formula, symmetry, method, D(E_F) [per eV per atom]
Ba6S2I3Br, C2/m, r2SCAN+rVV10, 0.48
SrZnAs₂, Pnma, r2SCAN meta-GGA, 0.059
Sr₂Pd₄SnSb₃, P4̄m2, r2SCAN meta-GGA, 0.47
Ca₂Ir₃ZnAl₄, P4̄m2, r2SCAN meta-GGA, 0.45
CrN, I4/m, r2SCAN meta-GGA, 0.48
Sr₂AgZn₃Ge₄, P4̄m2, r2SCAN meta-GGA, 0.29
La₃Mg₂Pd₂Si₄, Immm, r2SCAN meta-GGA, 0.43
MoFe₄Ru, F4̄3m, r2SCAN meta-GGA, 1.11
Ti₅NbMn₄, P4/mmm, r2SCAN meta-GGA, 0.86
LaGaSi₂, P3̄m1, r2SCAN meta-GGA, 0.38
Ti₂Ta₂VB₆, Cmmm, r2SCAN meta-GGA, 0.19
LaNi4Zn2, I4/mmm, r2SCAN meta-GGA, 0.62
NbVW, P4/nmm, r2SCAN meta-GGA, 1.07
Y₄Pd₃Ag, Pmm2, r2SCAN meta-GGA, 0.65
SrScSi, P4/nmm, r2SCAN meta-GGA, 0.12
Ti₃Ir₂CuGa₂Al, Amm2, r2SCAN meta-GGA, 0.23
BaAu₂GaGe, P4/nmm, r2SCAN meta-GGA, 0.45
Zr₅Bi, P6̄2m, r2SCAN meta-GGA, 1.10
Hf₃Ag₄, I4/mmm, r2SCAN meta-GGA, 0.32
Pd5Au6Zn, Cmmm, r2SCAN meta-GGA, 0.37
Sc₇Au₂S₂, Imm2, r2SCAN meta-GGA, 0.59
TaPd₃Au, C2/m, r2SCAN meta-GGA, 0.40
TiCu₄Sn, F4̄3m, r2SCAN meta-GGA, 0.39
LaGe, Pnma, r2SCAN meta-GGA, 0.74
InSbTe₃, P2₁/m, r2SCAN+rVV10, 0.085
Rh₂IrPt₉, P4/mmm, r2SCAN meta-GGA, 1.68
Zr8Sn, I4/mmm, r2SCAN meta-GGA, 0.99
InCr₅Se₈, F4̄3m, r2SCAN meta-GGA, 0.022
BaNiSi2, Pmmn, r2SCAN meta-GGA, 0.40
In₄AsS₃, I4/mmm, r2SCAN meta-GGA, 0.34
Y₇Ni₂Se₂, Imm2, r2SCAN meta-GGA, 0.65
Au2SbTe, R-3m, r2SCAN meta-GGA, 0.51